DFT results

At the PET-MAD level, the (10-1) face of CaY3Sb4S12 (Pm, #6) shows an adsorption energy of intact H2O from a machine-learned potential, with geometries optimized by the same potential of -1.02 eV.
At the PET-MAD level, the (101) face of anatase-type ZrO2 (I41/amd, #141) shows an adsorption energy of intact H2O from a machine-learned potential, with geometries optimized by the same potential of -0.85 eV.
According to PET-MAD, the (001) surface of CdIn39Bi39O (Pm) has an adsorption energy of intact H2O from a machine-learned potential, with geometries optimized by the same potential of -0.51 eV.
At the PET-MAD level, the (110) face of Ca3Pd4Pb13 (Pm-3n, #223) shows an adsorption energy of intact H2O from a machine-learned potential, with geometries optimized by the same potential of -0.83 eV.